Q: What does r²SCAN give for Ba2In2O5 [Ima2]?
A: The formation enthalpy is -2.3 eV/atom.